{"compound": "AgBiSeTe", "space_group": "#160", "system": "-1.2% biaxial strain in the (11-20) plane", "method": "revPBE+D3(BJ)", "remark": "doubtful: the k-points may have missed a band edge, or a crossing of bands", "conduction-band effective mass [m_0]": 0.36}
{"compound": "Li6S2HI", "space_group": "C2", "method": "PBEsol+D3", "conduction-band effective mass [m_0]": 0.43}
{"compound": "α-Si3N4", "method": "PBE+D3(BJ)", "conduction-band effective mass [m_0]": 0.71, "lab value": "Si3N4 (amorphous): electron mass 0.5 m_e (film, approximate value)"}
{"compound": "ordered Ta0.25Nb0.75N", "space_group": "#25", "system": "+3% uniaxial strain along [010], other dimensions held", "method": "SCAN", "remark": "doubtful", "conduction-band effective mass [m_0]": 0.31}
{"compound": "HgMg7S6Se2", "space_group": "Cm", "method": "DFT-PBE", "conduction-band effective mass [m_0]": 0.25}
{"compound": "rock-salt AgCl", "space_group": "Fm-3m", "system": "at 2 GPa", "method": "GFN1-xTB (tight binding)", "conduction-band effective mass [m_0]": 0.70, "lab value": "AgCl (Fm-3m) at ambient pressure: electron mass 0.431 m_e (polaron mass, cyclotron resonance)"}
{"compound": "Ta2NbPO10", "space_group": "Amm2", "method": "DFT-PBE", "conduction-band effective mass [m_0]": 2.04}
{"compound": "ordered MgSe0.4Te0.6", "space_group": "#8", "method": "WC", "conduction-band effective mass [m_0]": 0.17}
{"compound": "Se3Cl2", "space_group": "#14", "method": "PBEsol+D3(BJ)", "conduction-band effective mass [m_0]": 0.80}
{"compound": "ScCu2InO4", "space_group": "#12", "system": "-3% biaxial strain in the (010) plane", "method": "DFT-PBEsol", "conduction-band effective mass [m_0]": 0.53}
{"compound": "Y2Mn2O7", "space_group": "Fd-3m", "system": "-2.25% uniaxial strain along [001]", "method": "DFT-PBEsol", "remark": "doubtful", "conduction-band effective mass [m_0]": 1.10}
{"compound": "ScB2N3", "space_group": "#38", "system": "on the lattice of AlB2N3", "method": "DFT (LDA)", "conduction-band effective mass [m_0]": 0.55}
{"compound": "Pb2SnS2Se", "space_group": "#44", "method": "DFT-r2SCAN", "remark": "doubtful: the gap is so narrow that the bands may be inverted", "conduction-band effective mass [m_0]": 0.11}
{"compound": "zinc-blende GaP", "space_group": "F-43m", "system": "+2.4% biaxial strain in the (001) plane, other dimensions held", "method": "RPBE+D3", "conduction-band effective mass [m_0]": 0.09, "lab value": "GaP (F-43m): electron mass 0.25 m_e (n-type, cyclotron mass, B along [100], pulsed-field cyclotron resonance)"}
{"compound": "wurtzite SiC", "system": "+2.4% biaxial strain in the (10-10) plane, other dimensions held", "method": "DFT-PBEsol", "conduction-band effective mass [m_0]": 0.36, "lab value": "unstrained SiC (phase not stated): electron mass 0.6 m_e"}
{"compound": "ordered ScIn0.5Ga0.5O3", "space_group": "#164", "system": "+0.8% biaxial strain in the (0001) plane", "method": "PW91", "conduction-band effective mass [m_0]": 0.29}
{"compound": "LaScCu2O4", "space_group": "#12", "method": "DFT-PBE", "conduction-band effective mass [m_0]": 0.73}
{"compound": "Li2SrSnS4", "space_group": "#121", "system": "+2.4% uniaxial strain along [100]", "method": "DFT-PBEsol", "remark": "doubtful", "conduction-band effective mass [m_0]": 0.48}
{"compound": "LiC", "space_group": "Immm", "system": "+1% biaxial strain in the (010) plane", "method": "DFT-PBE", "conduction-band effective mass [m_0]": 0.63}
{"compound": "CSiO4", "space_group": "#109", "system": "+2.4% uniaxial strain along [110], other dimensions held", "method": "mBJ", "conduction-band effective mass [m_0]": 0.48}
{"compound": "ordered In0.25Ga0.75Te0.125Se0.875", "space_group": "#156", "system": "+3.6% shear strain between [1-100] and [0001]", "method": "PBE+D3(BJ)", "conduction-band effective mass [m_0]": 0.08}
{"compound": "B6N5P", "space_group": "#8", "system": "+2.4% biaxial strain in the (001) plane, other dimensions held", "method": "GFN1-xTB (tight binding)", "remark": "doubtful", "conduction-band effective mass [m_0]": 2.17}
{"compound": "ordered W0.5Mo0.5S2", "space_group": "#187", "method": "SCAN", "conduction-band effective mass [m_0]": 0.64}
{"compound": "ordered Mg0.375Cd0.25Zn0.375O", "space_group": "#156", "system": "+3% uniaxial strain along [1-100], other dimensions held", "method": "DFT-PBE", "conduction-band effective mass [m_0]": 0.19}